Simulation summary

HfSSe (P3m1) by r2SCAN meta-GGA => theoretical Eg 0.86 eV